r2SCAN predicts that an extra Mn atom in amorphous HfSiO4 (charge 0, mean over cells' lowest sites) (remark: this method missed its lab check; a learned potential made the glass) has a nearest-neighbor distance of Mn of 2.11 Å.